## C2H4 adsorbed on bare GaN(10-10), coverage 1.01 per nm², intact
r²SCAN+rVV10 results
remark: not checked against measurements
E_slab+ads − E_slab − E_ads,free: -1.76 eV

## HCHO on Ir(111) with 1.9 hfac nm⁻² preadsorbed, 1.61 nm² cell, hfac: hexafluoroacetylacetonate
RPBE//rev-vdW-DF2 results
remark: the same calculation in rev-vdW-DF2 missed its lab check on clean surfaces
chemisorption or physisorption energy (negative if bound): -0.05 eV